Within r²SCAN, an O atom (bonded to 2 In and 2 Zn; 3.42 Å from the defect) at interstitial H (charge +1; as a hydroxyl; nearest metals Ga at 2.3 Å, Ga at 2.5 Å, In at 3.2 Å, Ga at 3.4 Å and In at 3.5 Å) in InGaZnO$_{4}$ (amorphous, quench rate = 270 K/ps) (remark: such values missed their lab check; a learned potential made the glass; includes a lasting rearrangement of the glass) is found to have a ¹⁷O quadrupolar coupling constant C_Q of 3.09 MHz and an EFG tensor asymmetry of 0.81.